Simulation summary

Within PBE, monoclinic ordered Ta0.5Nb0.5N (C2) (-1% biaxial strain in the (010) plane) is found to have a distance from tantalum to the furthest atom in its first coordination sphere of 2.168 Å and a (010) out-of-plane strain of 0.702 %.
TaMo3S8 (Imm2) (-1.5% biaxial strain in the (010) plane) was studied in r²SCAN+D3(BJ), where its distance from tantalum to the furthest atom in its first coordination sphere equals 2.432 Å and its (010) out-of-plane strain equals 0.497 %.
orthorhombic Ta2O5 (ditantalum pentoxide) (Pmmn) (-1.5% uniaxial strain along [001]) was studied in PBEsol, where its distance from tantalum to the furthest atom in its first coordination sphere equals 2.203 Å and its average lateral strain equals 0.121 %.
Within r2SCAN, TiTaSi4 (F222) is found to have a distance from tantalum to the furthest atom in its first coordination sphere of 2.820 Å.